alpha-Ge, N_Ge-O_i associate, at the measured lattice, charge 0, spin 1/2, about C1 symmetry, nucleus: Ge with 4 Ge at 2.44 to 2.45 Å, 2.45 Å from the atom with the most spin by r2SCAN on HSE06 geometries (remark: rough, as it's sensitive to the k-mesh; the isotropic part lacks core polarization) -> ⁷³Ge Fermi contact hyperfine interaction -4.02 MHz, anisotropic ⁷³Ge hyperfine coupling constant b (A∥ = a + 2b) -2.02 MHz
argutite (GeO2), Ni_Ge, charge -2, spin 1, about D2h symmetry, nucleus: Ge with 6 O at 1.81 to 1.93 Å, 2.84 Å from the atom with the most spin, mean of 2 alike by r2SCAN on HSE06 geometries (remark: the isotropic part lacks core polarization) -> ⁷³Ge Fermi contact hyperfine interaction 2.86 MHz, anisotropic ⁷³Ge hyperfine coupling constant b (A∥ = a + 2b) -0.07 MHz